Calculated properties

1. anatase TiO2 (I41/amd) with Cl on 1.56% of the O sites (9.1×10²⁰ cm⁻³), periodic array of neutral dopants, at the undoped r2SCAN lattice, site symmetry m, no spin-orbit coupling: TASK on r2SCAN geometries (remark: the same calculation in HSE06 missed its lab check; another form is close in energy, and other methods may prefer it) optical mass for the same number of electrons added to the frozen bands of the undoped host 0.911 m0, unscreened plasma energy of the undoped host in the rigid-band approximation at the same electron concentration 1.18 eV
2. α-cristobalite SiO2(101) with 4.9 Cl per nm², surface Cl atom (bonded to Al of the adsorbate; 1.4 Å above the adsorbate-free surface's top heavy atom) beside reacted AlMe3 (split into C2H6AlCl (with Cl from the slab, with no bond to the surface) and CH3 (on Si)), coverage 0.61 per nm²: PBEsol ΔSCF on r2SCAN+rVV10 geometries (remark: its lab check passed, but had no case like this; other products may be lower) Cl 2p3/2 BE (vs. E_vac of the adsorbate-free surface, one-point calibration to experiment) 204.36 eV
3. regular Si-O bond in the interfacial region of orthorhombic HfO2(100) on amorphous SiO2, 0.6 Å into the amorphous SiO2 from interface 1, total charge 0, reaction: among the atoms of Si-O + H2O, a step that breaks Hf-O, Hf-O and O-H and forms Hf-O and O-H: RPBE (remark: one path at one site in one model; not checked against measurements) ΔE_IS vs. neutral site + H2O(g) -0.48 eV, ΔE_FS vs. neutral site + H2O(g) 1.12 eV
4. wurtzite-type AlN(0001) layer contacted on both sides by grounded WSi2(110) electrodes, 8 cation planes thick, tetragonal WSi2 strained to fit the film, abrupt single-domain model, polarized from bottom to top, with one N moved from the film's outermost layer into the electrode at the top interface, one per 75 Å², neutral cell, planes counted from the interface that the polarization points away from: r2SCAN+rVV10 (remark: not checked against measurements; an electrode reconstructed) DOS at the Fermi level in cation layer 1 0.0069 per eV per cation, DOS at the Fermi level in cation layer 2 0.00053 per eV per cation, DOS at the Fermi level in cation layer 3 5.5e-05 per eV per cation, DOS at the Fermi level in cation layer 4 1.5e-05 per eV per cation, DOS at the Fermi level in cation layer 5 6.4e-05 per eV per cation, DOS at the Fermi level in cation layer 6 0.00074 per eV per cation
5. indium gallium oxide (amorphous, 2 In per 1 Ga), Ga atom (bonded to 6 O; 3.64 Å from the defect) at an O vacancy holding two H (charge 0; as two H on metals; the missing O was bonded to 2 In and 2 Ga; nearest metals In at 1.9 Å, Ga at 2.1 Å, In at 2.1 Å, Ga at 2.9 Å and Ga at 3.4 Å): HSE06 on r2SCAN geometries (remark: such values missed their lab check; a learned potential made the glass; includes a lasting rearrangement of the glass) NQCC C_Q for Ga-71 24.5 MHz
6. gallium nitride, iron-nitrogen pair (Fe_Ga–N_i), charge 0, Cs symmetry, local vibrational mode: the 3rd highest of 4, in a phonon gap: DFT-r2SCAN fractional contribution to the kinetic energy of the mode from one nitrogen atom located 1.32 Å from the defect nitrogen 0.44, KE(defect N)/KE(mode) 0.26, squared amplitude of the normalized mass-weighted eigenvector on a Fe atom 1.76 Å from the defect N 0.09, squared amplitude of the normalized mass-weighted eigenvector on a Ga atom 1.86 Å from the defect N 0.02, inclination to the c axis of the motion of the nitrogen atom in the defect 54 degrees
7. P at the Σ5 (310)[001] symmetric tilt grain boundary in bcc W, interstitially segregated, 1.26 solute atoms per square nanometre: DFT-r2SCAN minimum P-W internuclear distance 2.37 Å, Bader charge of the P solute -1.39 e, GB expansion along the plane normal, referenced to the clean GB 0.10 Å
8. reaction Ni(iPr-amd)2* → Ni(iPr-amd)* + iPr-amd* on Al/Ni-terminated NiAl(110) precovered with 7.3 CH3 per nm², 1.64 nm² cell, iPr-amd: N,N'-diisopropylacetamidinate: RPBE//rev-vdW-DF2 (remark: the barrier may be too high, as the path starts above the reactants' lowest state; only an estimate, as no saddle converged) transition-state energy relative to the gas-phase reactant 4.65 eV